PBE+D3(BJ) run on Zn3CdS2Se2 in Fmm2 (remark: doubtful: it includes the strain energy of another functional's geometry) finished: energy relative to the composition-weighted average of Cd2SSe and Zn2SSe in their P-4m2 forms = 7.552 meV per atom
DFT (PBE) run on ZnCdSSe in I2_12_12_1 finished: energy relative to the composition-weighted average of Cd2SSe and Zn2SSe in their P-4m2 forms = 5.511 meV per atom